crystal  case  theory  remark  integrated s spin density within the atom's PAW sphere [electrons]
amorphous InGaZnO4 (cooled at 3 K/ps)  H atom (neighbours Zn at 1.67 Å (which has 4 O), Zn at 1.71 Å (3 O); nearest O at 2.26 and 2.35 Å) with the most spin in its sphere at interstitial H (charge 0; as H on metal; nearest metals Zn at 1.7 Å, Zn at 1.7 Å, Ga at 2.8 Å, In at 3.1 Å and In at 3.2 Å)  r²SCAN  a learned potential made the glass; the structure isn't a minimum in HSE06; this form is never the stable one in HSE06  0.173